Simulation summary

crystal	space group	system	functional	remark	result
gas-phase oxidative insertion of Ir(Me-amd)(CO)2 into CH3OH to form IrH(Me-amd)(CH3O)(CO)2	-	Me-amd: N,N'-dimethylacetamidinate	r2SCAN-D4//ωB97X-D3(BJ)	the same calculation in ωB97M-V missed its lab check on transition metals' reaction enthalpies; a species has a lower, rearranged form	heat of reaction ΔH at 298 K -2.1 kJ/mol
SiO2 on the polar faces of Al0.25Ga0.75N	-	N atom (bonded to 1 Si at 1.74 Å, 1 Al at 2.00 Å and 2 Ga at 2.02 to 2.05 Å; bonded to the added Si; 1.3 Å into the Al0.25Ga0.75N from the interface at the metal face (0001) of Al0.25Ga0.75N) at a Ga dangling bond (backed by three N) with Si in place of the Ga (charge +2; 1.6 Å into the Al0.25Ga0.75N from the interface at the metal face (0001) of Al0.25Ga0.75N) in a stack	PBEsol ΔSCF on HSE06 geometries	atoms' shifts narrowly missed their lab check; one small model of the interface	XPS binding-energy shift of N 1s from the same atom's defect-free value 1.51 eV; contribution of initial-state effects to the nitrogen 1s XPS shift compared with the same atom without the defect 1.46 eV; contribution of final-state screening to the nitrogen 1s XPS shift compared with the same atom without the defect 0.05 eV
PtAl2	No. 225	free-standing [110] NW (diameter 1.14 nm), 25 atoms per repeat, as Al16Pt9	r²SCAN	-	DOS at EF 0.638 states/(eV atom)
atomic O on the Si/Ti-terminated C54-TiSi2(131) surface	-	axes a < b < c, 1.4 O atoms/nm², most stable site	rev-vdW-DF2	this method missed its lab check on pure metals	ΔE_ads for H2O(g) + * → O* + H2(g) (negative if exothermic) -1.94 eV
protonolysis reaction Ti(CH3O)3I(g) + CH3OH(g) → Ti(CH3O)4(g) + HI(g)	-	-	ωB97X-D3(BJ)	-	reaction entropy ΔSr (298 K, 1 bar) -9.0 J/(mol K); ΣZPE(products) − ΣZPE(reactants) -14.8 kJ/mol
cubic La2O3	-	potassium at an interstitial site, with the pure elements as reservoirs	r2SCAN with HSE06 band edges	a lower state may be missing; not checked against measurements	ΔHf (EF = E_VBM + Eg/2) 1.13 eV; energetically most favorable charge state, Fermi level halfway between VBM and CBM 1 e
gas-phase CH3OH activation by CuI through oxidative addition to yield CuH(CH3O)I	-	-	transition-state theory with Eckart tunneling on PBE0-D3(BJ)//ωB97X-D3(BJ)	the same calculation in ωB97M-V missed its lab check on rates; needs a change of spin, so may be far slower; may be far slower at low pressure; a path in another spin may be far faster	log10 of the high-pressure rate constant k∞ (cm³ molecule⁻¹ s⁻¹) on the triplet potential energy surface at T = 100 °C -47.9; log10 of the high-pressure rate constant k∞ (cm³ molecule⁻¹ s⁻¹) on the triplet potential energy surface at T = 200 °C -40.5; log10 of the high-pressure rate constant k∞ (cm³ molecule⁻¹ s⁻¹) on the triplet potential energy surface at T = 300 °C -35.6; log10 of the high-pressure rate constant k∞ (cm³ molecule⁻¹ s⁻¹) on the triplet potential energy surface at T = 400 °C -32.1
rearranged form of amorphous SiO2 with F	-	one impact of a neutral 50 eV Ar atom, incident along the normal, aimed at a point 0.1 Å from the highest Si atom, on a line that passes 0.89 Å from F 0.8 Å above the top and 0.10 Å from Si 0.4 Å below the top, slab at 0 K	r²SCAN	not checked against measurements; one trajectory, not a mean; a learned potential made the glass	E_final − E_initial (relaxed slab + outgoing species at rest vs. untouched slab + free projectile) 6.25 eV
clean (110) surface of molybdenum	-	C atom (bonded to 2 H, C and P) of intact adsorbed BuPO3H2, coverage 0.65 per nm²	RPBE ΔSCF on r2SCAN+rVV10 geometries	not checked against measurements; a charge-transfer final state, so the main line may lie higher	core-level C 1s binding-energy shift (relative to C bonded to 2 H, C and P in gaseous BuPO3H2, after adding the adsorbate-free surface's work function) -0.22 eV
bixbyite Y2O3	-	substitutional scandium on the yttrium site, on the Y site with 6 O neighbours at a mean 2.28 Å, net spin 1 μB at charge +1 and 0 μB at charge 0	HISS	such values missed their lab check	vertical photoluminescence energy for electron capture at charge +1 4.14 eV
CaTiO3 in the perovskite structure with 4 Nd and 4 Al substituting for Ca and Ti, respectively, per 8 f.u.	-	one quasi-random cell, stress-free, space group P1, pseudocubic axes a ≤ b ≤ c, single domain at 0 K and fixed strain	LDA	the same calculation in r2SCAN+rVV10 missed its lab check; the perovskite cell's tilts and polarity may come from its cation order; the cell is polar, so this may be a frozen ferroelectric's response; r2SCAN+rVV10 overestimates undoped CaTiO3's permittivity	⟨εs⟩ 35.8; static εr (E ∥ a) 37.6; b-axis static dielectric constant 32.0; static permittivity parallel to the c axis 37.7
SiHCl2 adsorbed on Si-terminated tetragonal MoSi2(112) precovered with 6.5 Br per nm²	-	1.24 nm² cell	RPBE//rev-vdW-DF2	the same calculation in rev-vdW-DF2 missed its lab check on clean surfaces; the surface itself rearranges; the layer rearranges into a higher form than its reference, and a lower one may exist; the layer has a lower arrangement that the search missed	reaction energy to form it from the gases HCl, SiH4 and H2 -0.02 eV
non-crystalline Ga-Zn oxide of metal composition Ga:Zn = 2:1	-	metal atom (of those within 4 Å) whose 1s level changes most at interstitial H (charge +1)	LAK on r2SCAN geometries	such values missed their lab check; a learned potential made the glass; some sites include a lasting rearrangement of the glass	maximum absolute ⁷¹Ga quadrupolar coupling constant C_Q among 19 sites where that atom is Ga 32.8 MHz; 1σ variability of the ⁷¹Ga QCC magnitude (C_Q) among 19 Ga sites 6.4 MHz; mean magnitude of the ⁷¹Ga quadrupole coupling constant C_Q over the 14 sites bonded to 4 O 18.3 MHz; mean magnitude of the ⁷¹Ga quadrupole coupling constant C_Q over the 4 sites bonded to 5 O 18.2 MHz
clean Σ9 (221)[1-10] symmetric tilt boundary of fcc Cu	-	pulled along its normal at 0 K with the lateral lattice held, 80-site bicrystal 5.1 Å across at its narrowest with boundaries 12 Å apart, 450 eV cutoff, strain counted from the clean bicrystal's length, tension positive	RPBE	-	normal stress σn (ε = 13.5%) 9.0 GPa; normal stress σn (ε = 15%) 9.7 GPa
gas-phase abstraction Cu(P(CH3)3)(acac) + H → Cu(P(CH2)(CH3)2)(acac) + H2	-	acac: acetylacetonate	PW6B95-D3(BJ)//ωB97X-D3(BJ)	the same calculation in ωB97M-V missed its lab check on activation energies	298 K activation enthalpy for the doublet channel measured from the separated-reactant asymptote 23.4 kJ/mol
silyl-transfer reaction GaF3 + SiHCl3 → Ga(SiCl3)F2 + HF in the gas phase	-	-	ωB97X-D3(BJ)	-	length of the newly formed Ga–Si bond in the first product 2.37 Å; Mayer's bond order for the new gallium-silicon bond in the first-listed product 0.89; Hirshfeld charge q(Ga) in the first product 0.57 e; length of the newly formed H–F bond in the second product 0.93 Å; H–F Mayer bond order in the second product (new bond) 0.97
clean (0001) surface of ruthenium	-	surface Ru atom (bonded to H and 9 Ru; level with the adsorbate-free surface's top heavy atom) beside the adsorbed product of the step Ru(EtCp)2 → Ru(EtCp)* + EtCp*, coverage 0.99 per nm²	PBEsol ΔSCF on r2SCAN+rVV10 geometries	its lab check passed, but had no case like this; the product may have lower forms	Ru 3d5/2 BE (vs. EF, one-point calibration to experiment) 279.78 eV; Ru 3d5/2 binding energy shift relative to the substrate peak -0.21 eV
breaking of the Ge-O bond by H3PO4(aq) in germanium silicate modeled as the cluster GeF3-OSi(OH)3	-	3 further explicit waters, etchant at 1 mol/L, associative path	ωB97M-V/C-PCM//B3LYP-D4	this method missed its lab check; the change with temperature is unreliable	log10 of the per-bond transition state theory rate in s⁻¹ at 80 °C in 1 M etchant 3.0; log10 of the per-bond transition state theory rate in s⁻¹ at 160 °C in 1 M etchant 4.7
GaN	-	complex of substitutional indium on the gallium site and fluorine at an interstitial site, charge 0, spin 1/2, about C1 symmetry, nucleus: Ga with 4 N at 1.93 to 1.95 Å, 4.54 Å from the atom with the most spin	r2SCAN on HSE06 geometries	this charge is never the stable one; the isotropic part lacks core polarization; in a test radical the isotropic part was over 25% off the all-electron value	A_iso(⁶⁹Ga) 18.6 MHz; dipolar hyperfine coupling T(⁶⁹Ga) (A∥ = A_iso + 2T) 3.57 MHz
single Mn atom adsorbed on the W(110) surface at a biaxial tensile strain of 3%	-	-	r2SCAN+rVV10	functionals disagree on its spin	shortest adatom–W bond length at the global-minimum site 2.60 Å; Δz from the clean surface's topmost atom, at the most stable binding site 1.99 Å; Bader charge in the most favourable adsorption site 0.27 e; magnitude of the Hirshfeld atomic spin population N↑ − N↓ of the adatom at the minimum-energy site 4.30 Bohr magnetons
gaseous CFBr3	-	name: tribromofluoromethane	binary-encounter-Bethe (BEB) theory on G0W0 levels//ωB97X-D3(BJ)	not checked against measurements	energy of the electron-impact ionisation cross-section maximum 69 eV
AlN	-	substitutional rhenium on the aluminum site, charge +2, spin 1, about C3v symmetry, nucleus: Al with 4 N at 1.87 to 1.96 Å, 3.22 Å from the atom with the most spin, mean of 3 alike	r2SCAN on HSE06 geometries	the isotropic part lacks core polarization	²⁷Al Fermi contact coupling A_iso 8.92 MHz; ²⁷Al anisotropic hyperfine constant b (A∥ = a + 2b) 1.39 MHz
La2Si2O7 glass	-	reaction Si-O + HF → Si-F + H-O of one molecule with one Si-O bond, mean over 2 typical bonds	r2SCAN on r2SCAN+rVV10 geometries	barely checked against measurements; a learned potential made the glass; probably about 0.2 eV too low, to judge by coupled cluster on molecules; the search is unsure in glasses with a metal; many such bonds gave no path; the molecule may have easier ways to react; at some sites the attacked bond doesn't fully break; includes the molecule's move from another atom, where it may react more easily	barrier to reaction from the molecule's energetically most favourable state beside the bond 0.88 eV
H-covered Ge(001)-2×1	-	reaction SnCl2(g) + H* → SnHCl2* (insertion in a surface bond) at a surface Sn atom next to Ge, 2.56 nm² cell	rev-vdW-DF2//r2SCAN+rVV10	not checked against measurements	Ea (relative to the adsorbed state) 1.18 eV; relative energy of the transition state (zero = separated reactants) 0.46 eV; reverse barrier 1.07 eV; energetic span of the reaction path (largest rise from any state to a later one) 1.18 eV
baddeleyite-type HfO2	-	complex of substitutional niobium on the hafnium site and a vacancy on the oxygen sublattice, charge -3, spin 1, on the O site with 3 Hf at a mean 2.08 Å, about C1 symmetry, nucleus: O with 3 Hf at 2.04 to 2.24 Å and 1 Nb at 2.23 Å, 2.23 Å from the atom with the most spin	HSE06	the ground state is unsure	smallest-magnitude principal value of the ¹⁷O hyperfine tensor 0.02 MHz; principal component of A(¹⁷O) with the second-largest magnitude 4.43 MHz; ¹⁷O HFC principal value Aii (greatest in magnitude) -5.29 MHz; core-polarisation term of the isotropic ¹⁷O HFCC 1.57 MHz
non-crystalline Ga-Zn oxide of metal composition Ga:Zn = 5:1	-	O atom (neighbours Ga at 1.91 Å (which has 4 O), Ga at 1.92 Å (4 O), Ga at 1.95 Å (5 O); 1.63 Å from the defect) at an O vacancy (charge +2; the missing O was bonded to 2 Ga and 1 Zn; nearest metals Ga at 1.8 Å, Zn at 2.4 Å, Ga at 2.5 Å, Ga at 3.2 Å and Ga at 3.5 Å)	r²SCAN	not checked against measurements; a learned potential made the glass; without the cell's charged background, about 0.2 eV higher per unit of positive charge; with the core hole its sign may differ	initial-state O 1s binding energy relative to the average for oxygen in the defect-free film 0.70 eV; initial-state O 1s core-level binding energy shift relative to the same atom in the defect-free structure 0.51 eV
tantalum-doped α-Ga2O3 (R-3c), 6.25% Ga-site substitution, 2.6×10²¹ cm⁻³	-	periodic array of neutral dopants, at the undoped r2SCAN lattice, no spin-orbit coupling	LAK on r2SCAN geometries	not checked against measurements; dopant states pin the Fermi level, so the carrier count is an estimate	first moment of the lowest minority-spin Ta d conduction-band level above the VBM 6.44 eV; minimum energy of the lowest spin-minority Ta d level in the CB, measured from the valence band maximum 6.30 eV; top of the lowest Ta d level for minority spin inside the conduction band, VBM-referenced 6.54 eV; occupancy of the lowest Ta d level in the conduction band, minority spin 0.0 %; Ta weight of the lowest minority-spin Ta d level in the conduction band 69 %
(010) β-Ga2O3 hydroxylated to 5.8 bridging and 5.8 terminal OH/nm²	-	surface O atom (bonded to 2 Ga, and to Ti of the adsorbate; 1.8 Å below the adsorbate-free surface's top heavy atom) beside the adsorbed product of the step O-H* + Ti(OiPr)4 → O-Ti(OiPr)3* + iPrOH, coverage 0.73 per nm²	r2SCAN+rVV10	the product may have lower forms	smallest bonded O–Ga distance 1.83 Å; longest O-Ga bond distance 1.93 Å; length of the O-Ti bond to the adsorbed species 1.93 Å
α-As2Se3	-	substitutional silicon on the selenium site, on the 4e site with 2 As neighbours at a mean 2.43 Å	HSE06	a charge may not be stable	ZPL of the conduction-band-to-defect transition (initial charge state +1) 1.21 eV; Franck–Condon relaxation energy on electron trapping by the +1 charge state 0.55 eV; peak photon energy emitted if electron capture by the +1 charge state is radiative 0.66 eV; FWHM at 300 K of the luminescence from electron capture by a centre of charge +1 0.40 eV
2H-MoTe2 (space group P63/mmc) with I replacing 1% of the Te atoms (2.6×10²⁰ cm⁻³)	-	bulk layered crystal, periodic array of neutral dopants, at the undoped r2SCAN+rVV10 lattice, no spin-orbit coupling	r2SCAN on r2SCAN+rVV10 geometries	the same calculation in HSE06 missed its lab check	computed change in Eg on adding as many electrons to the undoped host in jellium -0.001 eV
Ge	No. 227	C substituting for Ge at the 90° Shockley partial, Burgers vector 1/6⟨112⟩, line along ⟨110⟩, glide plane (111), core structure: glide set, with the single-period reconstruction, one defect per 16.1 Å of line	r²SCAN	this method missed its lab check in Si	Eb to the dislocation (q = 0, Eb > 0 attractive) 0.82 eV
luzonite-type Ga0.75Al0.25As	-	substitutional antimony on the arsenic site, an ordered alloy	r²SCAN	-	QTAIM charge of the Sb atom with the defect in the 0 charge state -0.79 e